At the harmonic transition-state theory on r²SCAN+rVV10//rev-vdW-DF2 level, the reaction Al(CH3)Br2* → Al(CH3)Br* + Br* on Mo(321) (remark: the same calculation in rev-vdW-DF2 missed its lab check on barriers; no saddle, as the path falls straight to the products; a reactant or product has no intact minimum; further bonds break past the saddle) shows a log10 of the backward rate constant in s⁻¹ (300 °C, per site at unit coverages) of 5.7. According to harmonic transition-state theory on optB88-vdW//rev-vdW-DF2, Al(C2H5)2I* → Al(C2H5)2* + I* on Al/Sc-terminated Al3Sc(111) (remark: the same calculation in rev-vdW-DF2 missed its lab check on barriers; no saddle, as the path falls straight to the products) has a log10 of the backward rate constant in s⁻¹ (300 °C, per site at unit coverages) of 11.3 and a log10 of the reaction probability per collision from the gas (300 °C) of 0.0. At the harmonic transition-state theory on RPBE//rev-vdW-DF2 level, the reaction Zn(C2H5)(acac)* → Zn(C2H5)* + acac* on Ni(111) (acac: acetylacetonate) (remark: no saddle was found on the path) shows a log10 of the backward rate constant in s⁻¹ (300 °C, per site at unit coverages) of 9.9 and a log10 of the reaction probability per collision from the gas (300 °C) of -10.9. According to harmonic transition-state theory on r²SCAN+rVV10//rev-vdW-DF2, the reaction CuI* → Cu* + I* on Al-terminated θ-CuAl2(001) precovered with 10.9 Al per nm² (1.46 nm² cell) (remark: the same calculation in rev-vdW-DF2 missed its lab check on clean surfaces' barriers; the saddle has no imaginary mode on a rigid slab) has a log10 of the backward rate constant in s⁻¹ (300 °C, per site at unit coverages) of 7.0 and a log10 of the reaction probability per collision from the gas (300 °C) of 0.0. According to harmonic transition-state theory on RPBE//rev-vdW-DF2, the surface reaction SiI3N(C(CH3)(NCH(CH3)2))(CH(CH3)2)(ads) → iPr-amd(ads) + SiI3(ads) on the Co/Si termination of CoSi(100) (iPr-amd: N,N'-diisopropylacetamidinate) (remark: only an estimate, as no saddle converged) has a log10 of the backward rate constant in s⁻¹ (300 °C, per site at unit coverages) of -13.5 and a log10 of the reaction probability per collision from the gas (300 °C) of -17.9. According to harmonic transition-state theory on optB88-vdW//rev-vdW-DF2, Al(acac)I* → Al(acac)* + I* on the Al/Rh-terminated RhAl(110) surface (acac: acetylacetonate) (remark: the same calculation in rev-vdW-DF2 missed its lab check on barriers; an earlier saddle may be higher) has a log10 of the backward rate constant in s⁻¹ (300 °C, per site at unit coverages) of 10.6. According to harmonic transition-state theory on rev-vdW-DF2, PF2* → PF* + F* on Al/Ir-terminated IrAl(110) (remark: this method missed its lab check on barriers; an adsorbate has partly split; the saddle has no imaginary mode on a rigid slab; an earlier saddle may be higher) has a log10 of the backward rate constant in s⁻¹ (300 °C, per site at unit coverages) of 11.2. According to harmonic transition-state theory on optB88-vdW//rev-vdW-DF2, the surface reaction chain-C6(ads) → 2 CCC(ads) on the Si-terminated (111) surface of NiSi2 (chain-C6: a chain of bare carbon atoms) (remark: the same calculation in rev-vdW-DF2 missed its lab check on barriers; a much lower path may exist) has a log10 of the backward rate constant in s⁻¹ (300 °C, per site at unit coverages) of 4.5. At the harmonic transition-state theory on rev-vdW-DF2 level, *SiCl3N(C(CH3)(NCH3))(CH3) → *Me-amd + *SiCl3 on NiSi(111) (Ni/Si-term.) (Me-amd: N,N'-dimethylacetamidinate) (remark: this method missed its lab check on barriers; only an estimate, as no saddle converged) shows a log10 of the backward rate constant in s⁻¹ (300 °C, per site at unit coverages) of -5.5 and a log10 of the reaction probability per collision from the gas (300 °C) of -2.4. At the harmonic transition-state theory on rev-vdW-DF2 level, hydrogen transfer from CHOH* to the Sc/Si-terminated ScSi(010) surface (c < a < b axis convention) to give COH* and H* (remark: this method missed its lab check on barriers; the program warned about an electronic state) shows a log10 of the backward rate constant in s⁻¹ (300 °C, per site at unit coverages) of 5.3. According to harmonic transition-state theory on RPBE//rev-vdW-DF2, the conversion of H2O* and O* into 2 OH* on CoAl(110) terminated by both aluminum and cobalt has a log10 of the backward rate constant in s⁻¹ (300 °C, per site at unit coverages) of 11.9. At the harmonic transition-state theory on rev-vdW-DF2 level, the reaction TiCl4* + SiCl3* → TiCl3* + SiCl4* on Si-terminated C49-TiSi2(021) (axes a < c < b) (remark: this method missed its lab check on barriers; the surface itself rearranges; the path may rise further; only an estimate, as no saddle converged; further bonds break past the saddle) shows a log10 of the backward rate constant in s⁻¹ (300 °C, per site at unit coverages) of 11.8. At the harmonic transition-state theory on r²SCAN+rVV10//rev-vdW-DF2 level, the reaction Ni(tmeda)(C2H5)Cl* → Ni(tmeda)(C2H4)Cl* + H* on Al/Ni-terminated NiAl(110) (tmeda: tetramethylethylenediamine) (remark: the same calculation in rev-vdW-DF2 missed its lab check on barriers; a bond is so stretched that an adsorbate may be little more than its pieces) shows a log10 of the backward rate constant in s⁻¹ (300 °C, per site at unit coverages) of -2.4. At the harmonic transition-state theory on RPBE//rev-vdW-DF2 level, the reaction MoF6* → MoF5* + F* on Si-terminated tetragonal MoSi2(112) precovered with 16.9 Si per nm² (1.24 nm² cell) (remark: the surface itself rearranges; the layer rearranges into a lower form than its reference; an adsorbed state may be short-lived; a ligand has nearly left the adsorbed molecule; the layer has a lower arrangement that the search missed; counts from the reactant's rearranged layer; only an estimate, as no saddle converged; further bonds break past the saddle) shows a log10 of the backward rate constant in s⁻¹ (300 °C, per site at unit coverages) of 10.8. At the harmonic transition-state theory on r²SCAN+rVV10//rev-vdW-DF2 level, the cleavage of surface-bound SiCl3N(C(CH3)(NCH3))(CH3) into SiCl2N(C(CH3)(NCH3))(CH3) and Cl adsorbates on MnP-type RhSi(011) with silicon termination (lattice constants b < a < c) (remark: the same calculation in rev-vdW-DF2 missed its lab check on barriers; the saddle is mainly another motion than the bond's breaking) shows a log10 of the backward rate constant in s⁻¹ (300 °C, per site at unit coverages) of -8.3 and a log10 of the reaction probability per collision from the gas (300 °C) of 0.0. At the harmonic transition-state theory on RPBE//rev-vdW-DF2 level, the reaction AlH3I* + Cu* → AlH2I* + CuH* on Cu(111) shows a log10 of the backward rate constant in s⁻¹ (300 °C, per site at unit coverages) of 11.5.